Calculated properties

When Pu7O12 in R-3 is calculated with DFT-r2SCAN, the magnetization M is 1.68 μB/atom.
We ran DFT-r2SCAN on KHo(SO4)2·H2O in P21/c and found that its electron effective mass for density of states calculations is 0.56 m₀, its conduction band effective density of states Nc at room temperature is 1.1e+19 cm⁻³, its energy separation between the two lowest conduction bands is 0.11 eV, its effective mass (holes) is 27 m₀, its valence-band density-of-states effective mass is 16 m₀ and its valence band effective density of states Nv at room temperature is 1.6e+21 cm⁻³.
We ran DFT-r2SCAN on NaHfO5As in C2/c and found that its occupation n_5d per Hf atom is 1.7, its centroid of the occupied Hf 5d PDOS (E_VBM = 0) is -3.19 eV, its occupation n_4s per As atom is 0.5, its centroid of the occupied As 4s PDOS (E_VBM = 0) is -8.90 eV, its occupation n_4p per As atom is 1.2 and its centroid of the occupied As 4p PDOS (E_VBM = 0) is -5.36 eV.
When AlGa8 in P-1 is calculated with DFT-r2SCAN, the C44 is 15.0 GPa, the C55 is 16.2 GPa, the C66 is 16.4 GPa, the C14 is 3.3 GPa, the C15 is -5.6 GPa and the C16 is -7.0 GPa.
When Pd5CuSe8 in F-43m is calculated with DFT-r2SCAN, the D(EF) is 0.50 per eV per atom.
We ran r²SCAN+rVV10 on MgCsI3 in P63/mmc and found that its average net Bader charge per Cs atom is 0.85 e, its average net Bader charge per Mg atom is 1.68 e and its average net Bader charge per I atom is -0.84 e.
We ran DFT-r2SCAN on BiGa2Zr5 in I4/mcm and found that its Drude plasma energy ħΩ_p is 2.51 eV, its square root of the mean-square Fermi velocity is 2.43 ×10⁵ m/s, its product of resistivity and mean free path is 20.0 ×10⁻¹⁶ Ω m², its minimum unscreened plasma frequency is 2.25 eV, its ωp,max is 2.63 eV and its electrical resistivity times electron mean free path (ρ·λ) for transport along the best axis is 18.7 ×10⁻¹⁶ Ω m².
When V2HfNa3S6 in C2/m is calculated with DFT-r2SCAN, the magnetization M is 0.00 μB/atom.
When NpInK2Br8 in P2/m is calculated with DFT-HSE06, the computed Eg^dir is 2.22 eV.
When Ta2CaBaO7 in Immm is calculated with DFT-r2SCAN, the electron effective mass along b is 0.37 m₀ and the electron effective mass along a is 0.41 m₀.
When Al3FeYb2 in R-3m is calculated with DFT-r2SCAN, the occupation n_3p per Al atom is 2.2 and the centre of gravity of the occupied Al 3p states with respect to the Fermi energy is -2.83 eV.
When NiKAsF6 in P3 is calculated with r²SCAN+U shifted to the HSE06 gap, the refractive index perpendicular to the c axis at 589 nm is 1.58 and the nc(589 nm) is 1.51.
When PtPdY2Sb2 in Pm is calculated with DFT-r2SCAN, the occupation n_5s per Sb atom is 1.5, the centroid of the occupied Sb 5s PDOS (E_VBM = 0) is -10.14 eV, the occupation n_5p per Sb atom is 3.7 and the centroid of the occupied Sb 5p PDOS (E_VBM = 0) is -3.33 eV.
When Pt5Ge2 in C2/c is calculated with DFT-r2SCAN, the Drude plasma energy ħΩ_p is 3.30 eV, the square root of the mean-square Fermi velocity is 3.82 ×10⁵ m/s, the product of resistivity and mean free path is 18.9 ×10⁻¹⁶ Ω m², the minimum unscreened plasma frequency is 2.81 eV, the ωp,max is 3.90 eV and the electrical resistivity times electron mean free path (ρ·λ) for transport along the best axis is 14.0 ×10⁻¹⁶ Ω m².
We ran DFT-r2SCAN on Mg23Y6As in Fm-3m and found that its σ_abs/V for a small spherical nanoparticle in water at λ = 400–700 nm is 15 μm²/μm³ and its σ_abs/V for a small spherical nanoparticle in water at λ = 700–1350 nm is 4.1 μm²/μm³.
We ran r²SCAN+rVV10 on InGa2Se4 in P-42m and found that its Im ε_inter at ħω = 3 eV is 3.3 and its Im ε_inter at ħω = 5 eV is 7.6.
When Sr3ZnGe2 in Pnma is calculated with DFT-r2SCAN, the occupation n_3d per Zn atom is 10, the centre of gravity of the occupied Zn 3d states with respect to the Fermi energy is -7.56 eV, the occupation n_4s per Ge atom is 1.7, the centre of gravity of the occupied Ge 4s states with respect to the Fermi energy is -7.95 eV, the occupation n_4p per Ge atom is 4.3 and the centre of gravity of the occupied Ge 4p states with respect to the Fermi energy is -1.51 eV.
When CuTiS2 in R3m is calculated with DFT-r2SCAN, the real part of the dielectric function at 633 nm is 7.8 and the imaginary part of the relative permittivity at 633 nm is 12.
When TiZr in Pmc21 is calculated with DFT-r2SCAN, the intensity reflection coefficient at 450 nm is 60 %, the intensity reflection coefficient at 550 nm is 60 %, the intensity reflection coefficient at 633 nm is 59 % and the intensity reflection coefficient at 650 nm is 60 %.
We ran DFT-HSE06 on InNaRb2Cl6 in Fm-3m and found that its computed Eg^dir is 4.64 eV and its computed band gap with SOC is 4.62 eV.
When CuGdOTe in P4/nmm is calculated with DFT-r2SCAN, the magnitude of ms(Gd) with SOC is 6.83 μB.
We ran r²SCAN+U on LaNiO3 in I4/mcm and found that its Ni–O nearest-neighbor distance is 1.94 Å and its La–O nearest-neighbor distance is 2.50 Å.
We ran r²SCAN+rVV10 on SnBaTl2Se4 in I-42m and found that its in-plane electron effective mass m*ab is 0.74 m₀ and its electron effective mass along the c axis is 0.67 m₀.
We ran r²SCAN+U on Ba4YCo3O12 in Cm and found that its C44 is 30.8 GPa, its C55 is 31.4 GPa, its C66 is 66.1 GPa, its C15 is 5.5 GPa, its C25 is -1.5 GPa and its C35 is -2.7 GPa.
We ran DFT-r2SCAN on PdRuLa3 in P-1 (remark: metallic, and in good metals electrons carry most of the heat) and found that its K/G is 2.71, its longitudinal speed of sound is 2.97 km s⁻¹, its transverse wave speed cT is 1.48 km s⁻¹, its average sound velocity is 1.66 km s⁻¹, its Debye temperature is 161 K and its minimum phonon thermal conductivity is 0.35 W m-1 K-1.
We ran DFT-r2SCAN on Pd5Te in Cmmm and found that its orbital-resolved DOS at EF for Pd 4d (eV⁻¹ per Pd atom) is 0.54, its orbital-resolved DOS at EF for Te 5s (eV⁻¹ per Te atom) is 0.071 and its orbital-resolved DOS at EF for Te 5p (eV⁻¹ per Te atom) is 0.53.
We ran DFT-r2SCAN on Mo2YbNaO8 in I-4 and found that its average net Bader charge per Na atom is 0.90 e, its average net Bader charge per Yb atom is 2.27 e, its average net Bader charge per Mo atom is 2.77 e and its average net Bader charge per O atom is -1.09 e.
When Au6SrGe2 in P4/mmm is calculated with DFT-r2SCAN, the real part of the dielectric function at 633 nm is -5.3 and the imaginary part of the relative permittivity at 633 nm is 19.
We ran DFT-r2SCAN on AuNi4Zr in F-43m and found that its orbital-resolved DOS at EF for Zr 4d (eV⁻¹ per Zr atom) is 0.21, its orbital-resolved DOS at EF for Ni 3d (eV⁻¹ per Ni atom) is 0.55 and its orbital-resolved DOS at EF for Au 5d (eV⁻¹ per Au atom) is 0.041.
We ran DFT-r2SCAN on CuPt2Ir in R-3m and found that its real part of the dielectric function at 633 nm is -19 and its imaginary part of the relative permittivity at 633 nm is 21.
When Tl3PuF7 in Cm is calculated with r²SCAN+U, the occupation n_6s per Tl atom is 1.8, the centroid of the occupied Tl 6s PDOS (E_VBM = 0) is -2.11 eV, the occupation n_6p per Tl atom is 0.4, the centroid of the occupied Tl 6p PDOS (E_VBM = 0) is -3.05 eV, the occupation n_6d per Pu atom is 1.2 and the centroid of the occupied Pu 6d PDOS (E_VBM = 0) is -3.96 eV.
When Rh4CaAs2 in P42/mnm is calculated with DFT-r2SCAN, the real part of the dielectric function at 633 nm is -8.0 and the imaginary part of the relative permittivity at 633 nm is 29.